DFT results

[r²SCAN] amorphous In-Ga-Zn-O (In:Ga:Zn = 1:2:1), Ga atom (bonded to 4 O at 1.80 to 1.91 Å), no defects, quench #2 (remark: such values missed their lab check; a learned potential made the glass): C_Q (e²qQ/h) of ⁷¹Ga = 20.9 MHz, quadrupole asymmetry parameter η = 0.82
[LAK ΔSCF on r2SCAN geometries] amorphous In-Zn oxide (In:Zn = 2:1), In atom (neighbours O at 2.10, 2.14, 2.18, 2.30 and 2.50 Å; H at 1.83 Å; nearest metal In at 3.17 Å; 1.83 Å from the defect) at an O vacancy holding two H (charge +2; as one H on metal and a hydroxyl; the missing O was bonded to 4 In; nearest metals In at 2.1 Å, In at 2.2 Å, In at 2.7 Å, In at 3.1 Å and In at 3.5 Å) (remark: not checked against measurements; a learned potential made the glass; without the cell's charged background, about 0.2 eV higher per unit of positive charge): XPS chemical shift ΔEb of the In 3d level relative to its mean in the defect-free film = 0.04 eV
[transition-state theory on rev-vdW-DF2//r2SCAN+rVV10] amorphous HfO2 with 6.7 OH per nm², reaction [C4H9O3P]H* + MoO2Cl2 → [C4H9O3P]MoO2Cl* + HCl at a full inhibitor layer of butylphosphonic acid (bound by BuPO3H2 + OH* → PC4H10O3* + H2O; 3.3 per nm²), 1.19 nm² cell, gas at 10 Pa (remark: not checked against measurements; an unconfirmed saddle; one patch of a glass that a learned potential made; with estimated vibrations): Arrhenius Ea of the reaction from the adsorbed state at 400 °C = 0.77 eV, log10(k/s⁻¹) from the adsorbed state at 400 °C = 7.5, log10 of the rate constant of the reverse reaction in s⁻¹ at 400 °C = 9.9, log10 of the reaction probability at 400 °C = -7.1
[HSE06 on r2SCAN geometries] a-InGaZnO4 (low density, 5.24 g/cc), O atom (bonded to 1 In, 1 Ga and 1 Zn; 3.74 Å from the defect) at interstitial H (charge +1; as a hydroxyl; nearest metals Zn at 2.6 Å, In at 2.6 Å, In at 2.7 Å, Zn at 2.9 Å and Zn at 3.1 Å) (remark: such values missed their lab check; a learned potential made the glass): ¹⁷O quadrupole coupling constant (C_Q) = 5.79 MHz
[collision-limit rate theory on PBE0-D3(BJ)//ωB97X-D3(BJ)] exchange reaction NbF5(g) + BH3(g) → NbHF4(g) + BH2F(g) (remark: not checked against measurements; no saddle was found, and the real rate may be far lower): log10 k∞ at 100 °C (upper limit, k∞ in cm³ molecule⁻¹ s⁻¹) = -9.6, log10 k∞ at 200 °C (upper limit, k∞ in cm³ molecule⁻¹ s⁻¹) = -9.4, log10 k∞ at 300 °C (upper limit, k∞ in cm³ molecule⁻¹ s⁻¹) = -9.3, log10 k∞ at 400 °C (upper limit, k∞ in cm³ molecule⁻¹ s⁻¹) = -9.2
[optB88-vdW//r2SCAN+rVV10] a-SiO2 with an OH site density of 4.1 sites/nm², reaction O-H* + Ru(EtCp)2 → O-Ru(EtCp)* + EtCpH (Ru(EtCp)2 = bis(ethylcyclopentadienyl)ruthenium) at a full inhibitor layer of butylphosphonic acid (bound by BuPO3H2 + OH* → PC4H10O3* + H2O; 3.4 per nm²), A = 1.45 nm² per cell (remark: not checked against measurements; from a constrained structure, not a true saddle; one patch of a glass that a learned potential made; the slab has a lower form): ΔETS (vs. separated reactants) = 6.54 eV, activation barrier from the adsorbed state = 7.70 eV
[RPBE//rev-vdW-DF2] reaction 3/2 [RhCl(CO)2]2(g) + 11 SiH3Cl(g) → Rh3Si4(s) + 7 SiCl2(g) + 6 CO(g) + 33/2 H2(g) (remark: this method missed its lab check, putting depositions too far uphill): electronic energy change of the reaction, ΔE = 7.10 eV, reaction Gibbs energy at 200 °C with all gaseous species at partial pressures of 1 bar = -4.22 eV, reaction Gibbs energy at 300 °C with all gaseous species at partial pressures of 1 bar = -6.32 eV, reaction Gibbs energy at 400 °C with all gaseous species at partial pressures of 1 bar = -8.43 eV
[transition-state theory on optB88-vdW//r2SCAN+rVV10] AlN(0001) with θ(NH2) = 0.75 and θ(NH3) = 0.25 per top-layer Al atom, butanethiol adsorbed, lateral cell area 1.00 nm², under 10 Pa of gas (remark: not checked against measurements; the polar slab has an unscreened field): common logarithm of the fraction of sites occupied by the intact molecule at equilibrium at 250 °C, disregarding reactions = -7.4
[rev-vdW-DF2//r2SCAN+rVV10] bare TiSi2(001) in the C54 phase, reaction [C6H6N]* + Ru(tmm)(CO)3 → [C6H6N]Ru(tmm)(CO)2* + CO (Ru(tmm)(CO)3 = tricarbonyl(trimethylenemethane)ruthenium) at a full inhibitor layer of aniline (bound by aniline → C6H6N* + H*; 4.5 per nm²), less one molecule per cell,, A = 1.57 nm² per cell (remark: not checked against measurements; from a constrained structure, not a true saddle; the slab has a lower form): ΔETS (vs. separated reactants) = 2.72 eV, activation barrier from the adsorbed state = 3.28 eV
[transition-state theory on optB88-vdW//r2SCAN+rVV10] bare W(110) slab, reaction Mo(CO)6 → Mo(CO)5* + CO* at a full inhibitor layer of ethanethiol (bound by EtSH → C2H5S* + ½ H2; 6.1 per nm²), less one molecule per cell,, lateral cell area 1.48 nm², under 10 Pa of gas (remark: not checked against measurements; from a constrained structure, not a true saddle; the inhibitors move aside, over an unknown barrier; the top may be a constrained point on the way into the layer; with estimated vibrations): Arrhenius Ea of the reaction from the adsorbed state at 250 °C = 0.29 eV, log10(k/s⁻¹) from the adsorbed state at 250 °C = 9.3, log10 of the reaction probability at 250 °C = -4.9
[HISS] a Ga vacancy near the interface of Al2O3 on GaN(0001), 0.8 Å into the GaN from interface 1, the Ga face, (0001), of GaN against Al2O3, at a site bonded to 3 N + 1 O (remark: one site in one model; includes a wider rearrangement of the stack; not converged with the cell's size; the same calculation in HSE06 missed its lab check): (-2/-3) charge transition level above the VBM of GaN = 2.72 eV
[ωB97M-V//r2SCAN+rVV10] hydroxyl-covered α-Al2O3(0001) surface bearing 15.3 bridging OH groups nm⁻², reaction O-H* + (O)2MoF4* → (O)3MoF3* + HF (later ligand exchange; following O-H* + MoF6 → O-MoF5* + HF and then O-H* + O-MoF5* → (O)2MoF4* + HF; the grafted Mo is bonded to two O and one OH of the surface), A = 1.37 nm² per surface cell (remark: r2SCAN+rVV10 missed its lab check on barriers): activation energy = 0.91 eV, reverse activation energy from the adsorbed products = 0.55 eV, energetic span δE, max(Ej − Ei) with state j after state i, desorption included = 0.94 eV
[CCSD(T)//PBE0-D3(BJ)] gas-phase reaction ScH3 + H2O → ScH2(OH) + H2 (remark: not checked against measurements; the reactants first form a complex; the barrier from the reactants' complex may be much higher): ΔH‡ (298 K), one step, relative to separated reactants = -109.9 kJ/mol
[r2SCAN ΔSCF on r2SCAN+rVV10 geometries] pristine RuAl(110), C atom (bonded to H, O and 2 C) of intact adsorbed iPrOH, surface coverage 1.00 nm⁻² (remark: its lab check passed, but had no case like this): binding energy Eb of the carbon 1s level with respect to the Fermi energy after calibration to one experimental line = 286.80 eV
[r²SCAN] the (311) twin boundary in MnP-type NiSi: distance from the center of the largest interstitial hole to the nearest nucleus = 2.14 Å
[harmonic transition-state theory on optB88-vdW//rev-vdW-DF2] step in which adsorbed MoO2Cl2 and adsorbed B react to give adsorbed MoO2Cl and adsorbed BCl on Mo(111) (remark: the same calculation in rev-vdW-DF2 missed its lab check on barriers; the barrier may be too low, as DFT didn't follow the whole path): log10 of the forward rate constant in s⁻¹ at 200 °C, per site at unit coverages = 4.0, log10 of the forward rate constant in s⁻¹ at 300 °C, per site at unit coverages = 5.6, log10 of the forward rate constant in s⁻¹ at 400 °C, per site at unit coverages = 6.6, log10(k_rev/s⁻¹) at 300 °C, per site at unit coverages = 6.9
[one-shot HSE06 on r2SCAN+rVV10 orbitals and geometries] a free-standing (100) film of 6 cation layers cut from monoclinic (P21/c) ZrO2, with 1 × (O replaced by 2 F) on each face per 28 Å² cell (remark: not checked against measurements): surface energy (mean of both faces, relative to the crystal and free HF and H2O at 0 K) = 0.3 J m-2, relative energy (references: monoclinic P21/c bulk, free HF and free H2O, 0 K) = 87.5 meV per cation, reaction energy ΔEr of the pristine film with HF, releasing H2O, per O replaced by 2 F (negative if favourable) = -2.286 eV, ionization energy shift with respect to the bare film (referenced to the bulk band edge, average of both faces) = 1.18 eV
[PBE0-D3(BJ)//ωB97X-D3(BJ)] gas-phase ion-pair formation e⁻ + In(OMe) → In⁺ + OCH3⁻ + e⁻ (remark: not checked against measurements): thermodynamic threshold energy at 0 K = 7.68 eV
[B2GP-PLYP-D3(BJ)//ωB97X-D3(BJ)] gas-phase dissociative ionization e⁻ + MoO(acac)2 → MoO(acac) + acac⁺ (rearranged) + 2 e⁻, acac: acetylacetonato (remark: not checked against measurements; a ground state's spin is unsure): thermodynamic threshold energy at 0 K = 12.83 eV
[PBE0-D3(BJ)//ωB97X-D3(BJ)] formation of the CFCFO⁺/O⁻ ion pair in electron collisions with free (COF)2 molecules, parent molecule: oxalyl fluoride (remark: not checked against measurements): thermodynamic threshold energy at 0 K = 16.56 eV
[CCSD(T) with measured sublimation enthalpies] reaction Ir(EtCp)(cod)(g) + 15 (CH3)2NNH2(g) → Ir(s) + 15 CH3NCH2(g) + 15 HCN(g) + 51/2 H2(g), cod: 1,5-cyclooctadiene: heat of reaction at 298 K (ΔH) = 18.63 eV
[r²SCAN] Si dangling bond (backed by two N and one O) with added OH near the interface of Si4O5N2 on Si(001), 4.1 angstroms inside the Si4O5N2 (amorphous) from interface 1 (remark: one site in one model; this method missed its lab check): relaxed O-H bond length, charge 0 = 0.960 Å, harmonic-approximation O-H stretch wavenumber ν̃ at q = 0 = 3810 cm-1, anharmonic ν(O-H), q = 0 = 3632 cm-1, harmonic O-D stretch wavenumber at charge state 0 = 2774 cm-1, ν_anh(O-D), charge 0 = 2678 cm-1
[r2SCAN + transition-state theory with r2SCAN vibrations] ScAl (space group Pm-3m), Al-rich by 0.2 at.% (remark: this method missed its lab check on diffusion in compounds; a lower path may exist): local Arrhenius slope at 300 °C, as an activation energy, of the net-transport (not tracer) diffusivity of Al = 1.53 eV, log10 of the mass-transport (non-tracer) diffusion coefficient of Al in cm²/s at 100 °C = -27.4, log10 of the mass-transport (non-tracer) diffusion coefficient of Al in cm²/s at 300 °C = -20.2, log10 of the mass-transport (non-tracer) diffusion coefficient of Al in cm²/s at 400 °C = -18.2, pre-exponential factor of the net-transport (not tracer) diffusion coefficient of Al = 2e-07 cm²/s, diffusion activation volume of Al, net mass transport rather than tracer = 1.11 atomic volumes
[ωB97M-V//ωB97X-D3(BJ)] gas-phase reaction HfCl4 + SiF(OSiH3)3 → HfCl3F + SiCl(OSiH3)3, second reactant: a molecular model of a fluoride; surface modeled: silica (remark: not checked against measurements): enthalpy change from reactants to products at 298 K = 27.2 kJ/mol, ΔG_rxn (100 °C, 1 bar) = 15.7 kJ/mol, ΔG_rxn (200 °C, 1 bar) = 12.9 kJ/mol, ΔG_rxn (300 °C, 1 bar) = 10.2 kJ/mol, ΔG_rxn (400 °C, 1 bar) = 7.4 kJ/mol